Q: What does DD-r2SCANH with spin-orbit coupling give for SrSnO2 in P2_1/m?
A: The calculated band gap is 3.30 eV.

Task: estimate the HSE06 result for ReAl31Sb8As24 in R3m.
Answer: calculated band gap 0.91 eV